DFT results

NiAs-type AlP [P63/mmc], interstitial H by r2SCAN -> binding energy of one added H atom -0.84 eV, volume that one added H atom takes up 8.9 Å³, change of the cell's net moment with one H atom added 0.00 μB
Zr3AsTe3 [P3m1] by r²SCAN+rVV10 -> bulk modulus 48 GPa
tetragonal LiMn3O6 [I4_1/amd, #141] by r2SCAN -> magnetic moment 0.0 μB per atom
hexagonal pentatitanium trisilicide, interstitial oxygen atom (O(i)) by r2SCAN -> binding energy of one added O atom 5.75 eV, volume that one added O atom takes up -2.9 Å³, change of the cell's net moment with one O atom added 0.00 μB